First-principles data

* alpha-Al2O3 in R-3c, C on Al's site next to Ge on Al's site, charge -1, spin 1/2, about C3 symmetry, nucleus: O with 3 Al at 1.84 to 1.93 Å and 1 Ge at 1.89 Å, 1.89 Å from the atom with the most spin, mean of 3 alike: DD-PBE0 on HSE06 geometries (remark: this charge is never the stable one) isotropic ¹⁷O hyperfine coupling a -84.0 MHz, axial ¹⁷O hyperfine coupling b (A∥ = a + 2b) -17.5 MHz, quadrupole coupling eQVzz/h of ¹⁷O 1.95 MHz, net spin on the atom (in its Voronoi cell) 0.101 electrons
* monoclinic HfO2, In–Ta complex (In(Hf)–Ta(Hf)), charge +1, spin 1/2, about C1 symmetry, nucleus: O with 3 Hf at 2.03 to 2.16 Å, 2.74 Å from the atom with the most spin: DD-PBE0 on HSE06 geometries isotropic ¹⁷O hyperfine coupling a -9.23 MHz, axial ¹⁷O hyperfine coupling b (A∥ = a + 2b) -11.3 MHz, quadrupole coupling eQVzz/h of ¹⁷O -1.40 MHz, net spin on the atom (in its Voronoi cell) 0.065 electrons
* monoclinic ZrO2 in P21/c, no. 14, Nb–vacancy complex (Nb(Zr)–Vac(O)), charge +2, spin 1/2, on the O site with 3 Zr at a mean 2.09 Å, about C1 symmetry, nucleus: O with 1 Nb at 2.00 Å and 3 Zr at 2.19 to 2.32 Å, 2.0 Å from the atom with the most spin: PBEsol on HSE06 geometries isotropic ¹⁷O hyperfine coupling a -4.78 MHz, axial ¹⁷O hyperfine coupling b (A∥ = a + 2b) -4.34 MHz, quadrupole coupling eQVzz/h of ¹⁷O 1.38 MHz, net spin on the atom (in its Voronoi cell) 0.028 electrons